Calculated properties

Formula, Symmetry, System, Method, Calculated band gap [eV], measured
ZrGe, Cmcm, +1.5% biaxial strain in the (001) plane, OFR2, 0.00, "unstrained ZrGe (Pnma): band gap = 0 eV (metallic, no gap)"